Calculated properties

formula  space group  system  theory  result
C5H10N2NiO8  P-1  at 2 GPa  PBEsol+DMFT  calculated band gap 3.13 eV
V7Cu  I4/mmm  -  r²SCAN  volume per atom 13.1 A^3/atom